GGA-PBEsol predicts that a neutral missing cesium atom in AsCsH2 in Cm, monoclinic (simulation box of 48 atoms) has a mean outward displacement of first-shell atoms from the defect site of -0.110 angstrom and a maximum host-atom displacement Δr_max of 0.603 angstrom.
GGA-PBEsol predicts that neutral antisite silicon on the cobalt sublattice in Co2DySi2 in I4/mmm, tetragonal (simulation box of 25 atoms) has a mean outward displacement of first-shell atoms from the defect site of 0.121 angstrom and a maximum host-atom displacement Δr_max of 0.123 angstrom.
GGA-PBEsol gives a neutral missing manganese atom (site 1 of 5) in Mn3Ti in P3m1, trigonal (simulation box of 36 atoms) a mean outward displacement of first-shell atoms from the defect site of -0.008 angstrom and a maximum host-atom displacement Δr_max of 0.132 angstrom.
r²SCAN gives neutral antisite iron on the lead sublattice in FeO6PbSr2 in P21/c, monoclinic (simulation box of 40 atoms) (remark: not the ground state) a mean outward displacement of first-shell atoms from the defect site of -0.272 angstrom and a maximum host-atom displacement Δr_max of 0.384 angstrom.
r²SCAN gives a neutral missing copper atom (7-fold site) in AsCuMg in P3m1, trigonal (simulation box of 54 atoms) a mean outward displacement of first-shell atoms from the defect site of -0.069 angstrom and a maximum host-atom displacement Δr_max of 0.496 angstrom.
GGA-PBEsol gives a neutral Os vacancy in UOs3B2 in P6/mmm (36-atom cell) a mean outward displacement of first-shell atoms from the defect site of -0.163 angstrom and a maximum host-atom displacement Δr_max of 0.215 angstrom.
r²SCAN predicts that a neutral missing oxygen atom in BrInO4Sb2 in P4/mmm, tetragonal (simulation box of 32 atoms) has a mean outward displacement of first-shell atoms from the defect site of -0.005 angstrom and a maximum host-atom displacement Δr_max of 0.233 angstrom.
r²SCAN predicts that neutral antisite rhodium on the copper sublattice (next to 10 Cu and 2 Rh) in Cu7Rh in Fm-3m, cubic (simulation box of 32 atoms) has a mean outward displacement of first-shell atoms from the defect site of 0.025 angstrom and a maximum host-atom displacement Δr_max of 0.044 angstrom.
r²SCAN gives a neutral Rb-on-Fr antisite in Fr2RbGaF6 in Fm-3m (30-atom cell) a mean outward displacement of first-shell atoms from the defect site of -0.034 angstrom and a maximum host-atom displacement Δr_max of 0.055 angstrom.
r²SCAN gives neutral antisite magnesium on the copper sublattice in stannite Cu2MgSe4Sn (simulation box of 32 atoms) a mean outward displacement of first-shell atoms from the defect site of 0.124 angstrom and a maximum host-atom displacement Δr_max of 0.134 angstrom.
r²SCAN predicts that a neutral missing silicon atom in CaPt7Si2Sr2 in C2/m, monoclinic (simulation box of 36 atoms) has a mean outward displacement of first-shell atoms from the defect site of -0.048 angstrom and a maximum host-atom displacement Δr_max of 0.129 angstrom.
GGA-PBEsol gives a neutral missing gallium atom (5-fold site) in Ga6Rh4Sr in P-6m2, hexagonal (simulation box of 33 atoms) a mean outward displacement of first-shell atoms from the defect site of -0.029 angstrom and a maximum host-atom displacement Δr_max of 0.097 angstrom.